Computed values

## OH-terminated amorphous SiO₂ (4.1 OH nm⁻²), reaction Mo(cht)(CO)3 → Mo(cht)(CO)2* + CO (Mo(cht)(CO)3 = tricarbonyl(cycloheptatriene)molybdenum) at a full inhibitor layer of (dimethylamino)trimethylsilane (bound by SiMe3(NMe2) + H* → SiC3H9* + C2H7N; 2.8 per nm²), 1.45 nm² supercell
rev-vdW-DF2//r²SCAN+rVV10 results
remark: not checked against measurements; a spectator ligand has slipped on or left its metal; one patch of a glass that a learned potential made; the slab has a lower form
energy change of reaction from isolated reactants to adsorbed products: 2.47 eV

## Ru(0001) with 1.0 O/nm² on the terrace, etch step *RuO2 + *O → RuO3(g) (the Ru is an adatom, and takes O from the terrace), 1.01 nm² surface cell
RPBE//r²SCAN+rVV10 results
remark: not checked against measurements; its electronic state is in doubt
reaction energy to the separated products: 3.76 eV
ΔEr for forming the adsorbed products, before they desorb: 1.04 eV
ΔEr to the lowest-energy adsorbed product found: 0.30 eV